Calculated properties

* NbScS4 [C2/m]: HSE06 with spin–orbit coupling undoped Seebeck coefficient (best conducting, 300 K) -567 μV/K, undoped Seebeck coefficient (best conducting, 600 K) -332 μV/K, undoped Seebeck coefficient (best conducting, 900 K) -248 μV/K, undoped Seebeck coefficient (second, 300 K) 427 μV/K, undoped Seebeck coefficient (second, 600 K) 297 μV/K, undoped Seebeck coefficient (second, 900 K) 254 μV/K
* pyrite-type nickel diarsenide: r2SCAN with spin–orbit coupling (remark: The undoped crystal's own electrons and holes change the coefficient by 10 μV/K or more up to 10²¹ per cm³ at 300 K, up to 10²¹ at 600 K and up to 10²¹ at 900 K, and the second set's often at heavier doping and lower temperature too. Those values hang on the overlap, and on giving electrons and holes the same relaxation time. r2SCAN can close a real gap. HSE06 gives these bands no gap) undoped Seebeck coefficient (300 K) 28 μV/K, undoped Seebeck coefficient (600 K) 40 μV/K, undoped Seebeck coefficient (900 K) 40 μV/K
* In4IrSr [Pmma]: r2SCAN with spin–orbit coupling (remark: The undoped crystal's own electrons and holes change the coefficient by 10 μV/K or more up to 10²¹ per cm³ at 300 K, up to 10²¹ at 600 K and up to 10²¹ at 900 K, and the second set's often at heavier doping and lower temperature too. Those values hang on the overlap, and on giving electrons and holes the same relaxation time. HSE06 gives these bands no gap) undoped Seebeck coefficient (a, 300 K) 6 μV/K, undoped Seebeck coefficient (a, 600 K) 17 μV/K, undoped Seebeck coefficient (a, 900 K) 23 μV/K, undoped Seebeck coefficient (b, 300 K) -1 μV/K, undoped Seebeck coefficient (b, 600 K) 0 μV/K, undoped Seebeck coefficient (b, 900 K) 1 μV/K
* YLaS2F2 [P4mm]: r2SCAN with spin–orbit coupling undoped Seebeck coefficient (a, 900 K) -581 μV/K, undoped Seebeck coefficient (c, 900 K) -377 μV/K
* Bi2CdSr [I4/mmm]: HSE06 with spin–orbit coupling undoped Seebeck coefficient (a, 300 K) -118 μV/K, undoped Seebeck coefficient (a, 600 K) -99 μV/K, undoped Seebeck coefficient (a, 900 K) -85 μV/K, undoped Seebeck coefficient (c, 300 K) 102 μV/K, undoped Seebeck coefficient (c, 600 K) 92 μV/K, undoped Seebeck coefficient (c, 900 K) 74 μV/K
* Zr2ZnBaN4 [Cmcm]: HSE06 with spin–orbit coupling undoped Seebeck coefficient (a, 900 K) -548 μV/K, undoped Seebeck coefficient (b, 900 K) -604 μV/K, undoped Seebeck coefficient (c, 900 K) -195 μV/K
* ScSiSe3 [R-3]: r2SCAN with spin–orbit coupling (remark: The undoped crystal's own electrons and holes change the coefficient by 10 μV/K or more up to 10¹⁸ per cm³ at 900 K, and the second set's often at heavier doping and lower temperature too. Those values hang on the gap, and on giving electrons and holes the same relaxation time. r2SCAN usually makes a gap too narrow. HSE06 gives these bands a gap of 2.02 eV) undoped Seebeck coefficient (a, 900 K) -571 μV/K, undoped Seebeck coefficient (c, 900 K) 957 μV/K
* Ag3K3As2 [R-3m]: HSE06 with spin–orbit coupling undoped Seebeck coefficient (900 K) -600 μV/K